Simulation summary

crystal, symmetry, case, functional, remark, workfunction [eV]
β-Ni4Mo, -, "(100)-oriented surface, 11.3-Å-thick slab", OFR2, -, 4.7
TiHf3S3Se5, -, "N_Se (site 1 of 5) in a sheet, site fraction 1/15", vdW-DF-cx, doubtful, 6.2
perovskite TiLaO3, Pnma, "(100)-oriented surface, 11.2-Å-thick slab", r²SCAN, -, 2.7
Ir4Ru5, I4/mmm, "(100)-oriented surface, 8.0-Å-thick slab", r²SCAN, -, 4.4
Pt5Rh, P4/mmm, "(110)-oriented surface, 5.8-Å-thick slab", r²SCAN, -, 5.6
Pd6CuAl2, Fmmm, "(001) surface, 18.2 Å film", MS-B86bl, -, 4.7
CaSc4Ga5, P4/mmm, "(110) surface, 4.8 Å film", r²SCAN, -, 3.6
Au2Mg4Ca, P4_2/mnm, "(001)-oriented surface, 6.7-Å-thick slab", r²SCAN, -, 3.5
Mn2Ag2AlS6, C2/m, "(010) surface, 10.1 Å film", PBEsol, -, 5.4
NiCoScGe2, I-4m2, "(100)-oriented surface, 3.8-Å-thick slab", PBEsol, -, 4.3
Pd3Mg2Sb, P-3m1, "(10-10)-oriented surface, 11.7-Å-thick slab", PBEsol, -, 4.3
CoRu2Sc3, P4/mmm, "(101)-oriented surface, 11.9-Å-thick slab", HSE06, -, 3.5
CuNi3, R-3m, "(11-20)-oriented surface, 3.7-Å-thick slab", PBEsol, -, 4.6
In2Sn5, Immm, "(100) surface, 8.5 Å film", HSE12, -, 4.0
Ru2IrSi3, P4/mmm, "(110) surface, 10.4 Å film", TM, -, 4.9
NiPt3W, C2/c, "(110)-oriented surface, 8.4-Å-thick slab", WC, -, 4.8
Ga3RhSc4, P4/mmm, "(110)-oriented surface, 9.3-Å-thick slab", HSEsol, -, 4.0
Mg2YPd4Al, R-3m, "(10-10) surface, 6.5 Å film", PBEsol, -, 3.6
Ga2AgAsSe2, I-4m2, "(100)-oriented surface, 10.0-Å-thick slab", BLYP, -, 4.3
BaRhPtIn2, P4/nmm, "(100) surface, 9.3 Å film", PBEsol, -, 3.6
NiRh3, Pmmm, "(110)-oriented surface, 4.3-Å-thick slab", LDA, doubtful, 5.3
Cu7Ag, -, "(100) film, approx. thickness 7 Å, Rh instead of the outermost Ag", r²SCAN, -, 4.6
AlYSi, P-62m, "(10-10)-oriented surface, 6.0-Å-thick slab", r2SCAN+SOC, -, 3.0
TaNb2VC2, P3m1, "(11-20) surface, 4.6 Å film", PBEsol, -, 3.6